DFT results

- an O vacancy with added H near the interface of amorphous La2O3 on amorphous HfO2, 0.5 Å into the amorphous HfO2 from interface 1: r2SCAN (remark: one site in one model; a lower structure may be missing; the passivant doesn't stay bonded at the defect; includes a wider rearrangement of the stack; not checked against measurements) E$_B$, positive when bound, relative to interstitial H 3.5 Å deep in amorphous HfO$_2$, E$_F$ = E$_{VBM}$ of amorphous La$_2$O$_3$ 0.72 eV